A sheet of WPtSe4 was studied in GGA-PBE, where its mean distance to the nearest neighbour equals 2.549 Å, its height between the outermost atoms equals 2.890 Å, its lattice constant a equals 3.555 Å, its lattice constant b equals 6.547 Å and its mean distance from the W site to its 6 nearest neighbours equals 2.557 Å.
tetragonal LiFe2ZnAs2 (space group No. 99) (ε = +2% along [001], all other strain components zero) was studied in GGA-PBE, where its mean distance to the nearest neighbour equals 2.442 Å, its shortest distance from Fe to its first shell of neighbours equals 2.352 Å and its longest distance from Fe to its first shell of neighbours equals 2.744 Å.
rhombohedral MnPbCl6 (space group No. 146) (keeping the MnGeCl6 lattice) was studied in rev-vdW-DF2, where its mean distance to the nearest neighbour equals 2.331 Å and its mean distance from the Pb site to its 6 nearest neighbours equals 2.845 Å.
Within GGA-PBEsol, orthorhombic Hg2MgSTe2 (space group No. 44) (ε = +2% along [100], all other strain components zero) is found to have a mean distance to the nearest neighbour of 2.680 Å, a shortest distance from Hg to its first shell of neighbours of 2.638 Å and a longest distance from Hg to its first shell of neighbours of 2.827 Å.